With PET-MAD-S 1.6 (machine-learned potential), we obtain for CsK3H3Br (Pmmm) (remark: doubtful: the cell and its end members may not have kept one structure) an energy of mixing from Cs4H3Br and K4H3Br in the Pmmm structure of 8.707 meV/atom.